Calculated properties

formula	space group	case	theory	remark	result
Ba3CaPo2S3	No. 193	-	r²SCAN	-	energy of formation -1.96 eV per atom
half-Heusler YNiBi	-	-	HSE06	-	theoretical band gap 0.31 eV
lead dioxide (PbO2)	No. 164	(0001) facet	r2SCAN+rVV10	-	ionization potential 8.24 eV
GaIn3Sb4 at −0.3% strain	-	-	golden rule with model ε(q) on k·p from HSE with spin-orbit coupling, exact exchange interpolated by composition	-	log10 of the direct hole Auger coefficient Cp -26.36 cm⁶/s
diamond (C), doped with 10^20.35 cm⁻³ B, grown at 1700 °C with 10^−1 bar of hydrogen, annealed at 700 °C	-	-	HSE (25% exact exchange, 33% in cubic BN) defect energies in mass action	hydrogen from H2 or its compound with the anion, whichever gives it the lower chemical potential	log10 of the holes per cm³ 19.70; supersaturation 0.476 eV
CsTlGe2Cl6	No. 146	-	r2SCAN+rVV10	-	density 3.84 g/cm³; energy above competing phases 23 meV/atom; cohesive energy 3.24 eV/atom
cesium cerium arsenide (CsCe2As3)	No. 164	(0001) facet	r2SCAN+rVV10	-	surface energy 0.50 J/m²
Ti2Ge2SbS	No. 129	-	r²SCAN	-	volume 17.3 Å³ per atom
H3C–Si(NH)–O–Si(O)–OCH3 dimer	-	-	VASP (PBE, initial state)	-	N 1s shift -0.83 eV; Si 2p shift of the right atom 0.97 eV
Nd2P2SeS	P-1	-	HSE06	4f levels left out	theoretical band gap 0.85 eV
thallium tetrafluoroaluminate (TlAlF4)	No. 15	-	r2SCAN+rVV10	-	theoretical least direct gap 4.90 eV
Zn4P6ON12	No. 217	-	r²SCAN	-	density 4.06 g/cm³; energy above competing phases -15 meV/atom; cohesive energy 4.45 eV/atom